DFT results

## MnRh (Pm-3m), +2.4% biaxial strain in the (110) plane, other dimensions held
HSEsol results
remark: without LO-TO splitting
maximum zone-center phonon frequency (no LO-TO splitting): 222 cm-1

## ordered In₀.₅Ga₀.₅Sb (P4/nmm)
DFT (PBEsol) results
remark: doubtful: the cell is unstable against strain in DFT
elastic tensor component C11: 40.60 GPa
elastic tensor component C12: 59.34 GPa
elastic tensor component C13: 34.24 GPa
elastic tensor component C33: 84.43 GPa
elastic tensor component C44: 14.36 GPa

## V4GaSi (P4/mmm)
SevenNet-l3i5 (machine-learned potential) results
lowest zone-center optical phonon frequency (negative if imaginary): 102.4 cm-1

## V2AgCu (P4mm)
WC results
density of electronic states g(E) within roughly 0.2 eV on either side of the Fermi level: 1.082 states/eV per atom
Fermi velocity averaged over the Fermi surface: 2.646 10⁵ m/s

## ordered Ba₀.₂₅Sr₀.₅Ca₀.₂₅Se (Cmmm)
PBEsol0+SOC results
calculated energy gap: 3.26 eV

## SrRu2O6 (P-31m), -1.5% biaxial strain in the (0001) plane
HSE06 hybrid DFT results
volume: 13.5 A^3/atom

## ordered Sn₀.₂₅Ge₀.₇₅S₀.₂₅Te₀.₇₅ (Pm)
MACE-MPA-0 (machine-learned potential) results
volume: 28.1 A^3/atom

## TiCr₅ (C2/m), ε_biax = -2.4% in the (010) plane
r2SCAN meta-GGA results
volume: 11.7 A^3/atom

## Rb3KI4 (Cmmm), -3% biaxial strain in the (001) plane
WC results
volume: 45.7 A^3/atom

## Pb2SeS (C2/m)
r2SCAN meta-GGA results
volume: 28.0 A^3/atom

## La₂H₂ClI₃ (P3m1)
r²SCAN+D3(BJ) results
heat of formation: -1.82 eV per atom

## BaSr₂La₃N₃O₃ (Cm)
DFT (PBEsol) results
remark: doubtful: it relaxed to a cell whose proportions differ from the given one's by over 8%
static k value: 43.4

## BeAg₂SiS₄ (I4̄)
HSE06 hybrid DFT results
calculated energy gap: 3.42 eV

## Ti₂Al (P6̄2m)
EAM (force field) results
volume: 17.7 A^3/atom

## NaScTi2O6 (R3)
DFT (PBEsol) results
one-third of the trace of the high-frequency dielectric tensor: 5.698
orientationally averaged refractive index in the long-wavelength limit: 2.387
double refraction (ne − no): -0.139

## CSi5 (Imm2)
PET-OMAD-S (machine-learned potential) results
bulk modulus K: 114 GPa